DFT results

* BaZrAs2 (P63/mmc, #194), (10-10)-plane biaxial strain: +0.5%: PBEsol density of states N(E) averaged over approximately EF ± 0.2 eV 0.208 states/eV per atom, strain energy 0.454 meV per atom, ⟨σ∥⟩ (tension positive) 0.585 GPa
* NbMnIrAl (F-43m, #216): OFR2 density of states N(E) averaged over approximately EF ± 0.2 eV 0.067 states/eV per atom
* Pd5Ag (C2/m): LDA density of states N(E) averaged over approximately EF ± 0.2 eV 1.646 states/eV per atom
* Ru7Rh2Ni (P3m1, #156), -4.5% biaxial strain in (0001), no Poisson relaxation: HISS density of states N(E) averaged over approximately EF ± 0.2 eV 0.564 states/eV per atom, strain energy 158.2 meV per atom, ⟨σ∥⟩ (tension positive) -49.77 GPa
* Fe5Pt2PdNi2 (P4/mmm, #123), (100)-plane biaxial strain: +2.4%: PBEsol density of states N(E) averaged over approximately EF ± 0.2 eV 0.733 states/eV per atom, degree of spin polarisation around EF -50.98 %, maximum local spin moment 2.809 μ_B, ⟨σ∥⟩ (tension positive) 9.675 GPa
* Ti2V2C3 (C2/m, #12): OFR2 density of states N(E) averaged over approximately EF ± 0.2 eV 0.411 states/eV per atom
* Ba4Ge (I4/m, #87): PBEsol density of states N(E) averaged over approximately EF ± 0.2 eV 0.885 states/eV per atom, polycrystalline shear modulus in the Voigt-Reuss-Hill approximation 7.68 GPa, VRH Young's modulus 19.22 GPa, elastic stiffness c11 15.59 GPa, elastic stiffness c12 9.33 GPa, elastic stiffness c13 8.22 GPa
* In3Te4 (R-3m), +3% uniaxial strain along [0001]: rVV10 density of states N(E) averaged over approximately EF ± 0.2 eV 0.244 states/eV per atom, strain energy 2.676 meV per atom, uniaxial stress σ (positive in tension) 0.856 GPa
* Y5ScFe2O2 (Amm2, #38): PBEsol (remark: doubtful) density of states N(E) averaged over approximately EF ± 0.2 eV 0.697 states/eV per atom, degree of spin polarisation around EF -4.28 %, maximum local spin moment 1.018 μ_B
* Ba2IrAuIn4 (Amm2, #38): r2SCAN density of states N(E) averaged over approximately EF ± 0.2 eV 0.496 states/eV per atom
* HfAgZn2 (Fm-3m): rSCAN density of states N(E) averaged over approximately EF ± 0.2 eV 0.437 states/eV per atom, average vF 5.497 10⁵ m/s
* WPd3Cu2 (P4/mmm, #123), +2% biaxial strain in (001), no Poisson relaxation: HSE06 density of states N(E) averaged over approximately EF ± 0.2 eV 0.412 states/eV per atom